Computed values

Calculations on Ca on Ti's site in TiSi (Pnma) with r2SCAN yield a Bader charge on Ca of 1.14 e, a magnetic moment on the Ca atom of 0 μ_B, an Ω_rel of 12.5 Å³, a d_min(Ca-Si) of 2.66 Å and a d_min(Ca-Ti) of 3.21 Å.

With r2SCAN, we obtain for the Ga–Ca complex (Ga(i)–Ca(Ga)) in β-gallium(III) oxide (C2/m) (charge +2, on the Ga site with 4 O at 1.84 to 1.87 Å and the Ga site with 6 O at 1.94 to 2.07 Å, atom: Ca with 7 O at 2.05 to 2.59 Å, part of the defect) a net Bader charge on Ca in the ground state of 1.53 e.

Calculations on Ca on Nb's site in NbSi2 (P6222) with r2SCAN yield a Bader charge on Ca of 1.11 e, a magnetic moment on the Ca atom of 0 μ_B, an Ω_rel of 10.4 Å³, a d_min(Ca-Si) of 2.68 Å and a d_min(Ca-Nb) of 3.26 Å.

Calculations on vacancy-assisted Ca migration in Ni2Al3 (P-3m1) (on Al's site, paired with a vacancy of Al) with r2SCAN yield a Bader charge on Ca at the saddle point of 1.21 e, a transition-state calcium magnetic moment of 0 μ_B, a relaxation volume at the saddle point of 9.8 Å³, a nearest calcium-nickel distance at the transition state of 2.52 Å and a nearest calcium-aluminum distance at the transition state of 2.81 Å.

Calculations on lone calcium atom on a free-standing one-layer 1H-WSe2 membrane with a top-side Se vacancy dimer (where it lands from below) with r2SCAN+rVV10 yield a Bader charge of Ca of 1.47 e, a Hirshfeld atomic spin moment, Ca of 0.00 μ_B, a total spin moment of the cell of 0.0 μ_B, a d_min(Ca–Se) of 2.69 Å and a d_min(Ca–W) of 3.44 Å.

With r2SCAN, we obtain for vacancy-assisted Ca migration in ScAl (Pm-3m) (starting from Ca on Al's site and a vacancy of Al, whose lowest pair has Ca moved to Sc's site) a Bader charge on Ca at the saddle point of 1.08 e, a transition-state calcium magnetic moment of 0 μ_B, a relaxation volume at the saddle point of 29.1 Å³, a nearest calcium-scandium distance at the transition state of 3.01 Å and a nearest calcium-aluminum distance at the transition state of 3.24 Å.